{"compound": "Ta3Rh", "space_group": "Pm-3n", "method": "PBEsol+DMFT", "largest local d moment surviving at long times in the paramagnet [μB]": 0.000, "maximum short-time (τ = 0) d-shell moment [μB]": 1.295, "mass enhancement factor": 1.024}
{"compound": "TiVMo2Se4Te4", "space_group": "P3m1", "system": "2 + 2 superlattice", "method": "PBEsol+DMFT", "largest local d moment surviving at long times in the paramagnet [μB]": 0.762, "maximum short-time (τ = 0) d-shell moment [μB]": 1.985, "mass enhancement factor": 1.586}